At the LAK level, MgCdS$_{2}$ (space group #166) shows a calculated band gap of 2.3 eV.
According to DFT (PBEsol), neutral $\mathrm{H_{i}}$ in Mg$_{4}$SnSi$_{3}$N$_{8}$ (space group #81) (32-atom supercell, referenced to the pure elements) has a formation energy of 2.4 eV.
According to PBE+D3, the Cd$_{4}$S$_{3}$Se(010) surface (space group #8) (6.4 Å thick film) has an electron affinity of 3.8 eV.
According to MACE-MPA-0 (machine-learned potential), InSc$_{3}$O$_{6}$ (space group #146) has a volume of 12 Å³/atom.